Within r²SCAN+rVV10 with HSE06 band edges, a Sn_Bi center in monoclinic Bi2BaO4 (C2/m) (lattice site 4i, frac. coords [0.43, 0, 0.74]) is found to have an emission width at 300 K (hole capture at charge -1) of 0.51 eV. Within r2SCAN, the (001) surface plane of orthorhombic ZnBaOS (Cmcm) (terminated by half a plane of BaZnS over O, from the bulk band edges) is found to have an ionization potential of 4.2 eV. Within r2SCAN, the (10-10) surface of D019 Fe3Sn (P63/mmc) (ending in Sn over Fe) is found to have a tensile surface stress averaged over directions of 2.0 N/m. Within r²SCAN+rVV10 with HSE06 band edges, a Mn_Al center in tetragonal Al2SiTe (I-42d) (remark: further charges may be stable) is found to have a zero phonon line (electron capture at charge 0) of 0.80 eV, a relaxation energy (electron capture at charge 0) of 0.20 eV, a mean phonon energy (electron capture at charge 0) of 33 meV, a lower bound on the Huang Rhys factor (electron capture at charge 0) of 6.1, a classical barrier to nonradiative capture (electron capture at charge 0) of 0.45 eV and an emission peak if radiative (electron capture at charge 0) of 0.60 eV. Sr on Cu's site in SrCuSeF (P4/nmm) (in the growth that favours it most) was studied in r²SCAN with HSE06 band edges, where its formation energy with Fermi level in mid gap equals 3.99 eV. Within HSE06, Nb vacancy in CuNb13O33 (C2/m) (site 4i at 0.14 0 0.97) (remark: By its imaginary polar vibration the perfect crystal would distort at 0 K, and these numbers are for the undistorted form) is found to have a transition level above valence band (-4/-5) of 1.61 eV and a transition level below conduction band (-4/-5) of 0.36 eV. V_Ga–V_O in beta-Ga2O3 was studied in HSE06 (remark: a lower state of v_Ga–v_O(+2) may be missing; v_Ga–v_O can rearrange into a lower defect), where its net spin moment (charge +2) equals 1 μB. A small hole polaron in monoclinic MgAg2SiSe3S (Cm) was studied in r2SCAN (remark: no self-trapped carrier was found), where its trapping energy equals 0.00 eV.